Crystal, Symmetry, Functional, Result
V6O5F19, #1, r2SCAN+U+rVV10, effective mass of holes in the [1−10] direction 11 m_0; effective mass of holes in the [110] direction 16 m_0
InIrH6, #5, r2SCAN+rVV10, hole effective mass at 4 degrees from the crystallographic a direction 0.28 m_0; hole eff. mass (b direction) 0.92 m_0; valence-band hole effective mass at an angle of 4° to the reciprocal axis c* 1.6 m_0
IrCoCa2O6, #2, r2SCAN+U, hole effective mass at 22 degrees from the crystallographic a direction 2.2 m_0; hole effective mass along a direction 22° from [011] 3.8 m_0; hole effective mass along a direction 2° from [01−1] 33 m_0
RhScO3, #14, r2SCAN, hole effective mass at 5 degrees from the crystallographic a direction 1.6 m_0; hole eff. mass (b direction) 2.9 m_0; valence-band hole effective mass at an angle of 5° to the reciprocal axis c* 3.7 m_0
SbS24I3, #160, r2SCAN+rVV10, hole eff. mass (c direction) 0.99 m_0
TaP4S5Cl5, P-1, r2SCAN+rVV10, valence-band hole effective mass at an angle of 18° to the reciprocal axis c* 1.6 m_0; effective mass of holes at 12° to the b-axis 5.9 m_0
C10H8CoN2S2, #15, r2SCAN+rVV10, hole eff. mass (b direction) 5.4 m_0; hole effective mass at 16 degrees from the crystallographic a direction 14 m_0
NpAcO5, #71, r2SCAN, hole eff. mass (c direction) 0.77 m_0; hole eff. mass (a direction) 2.0 m_0; hole eff. mass (b direction) 7.2 m_0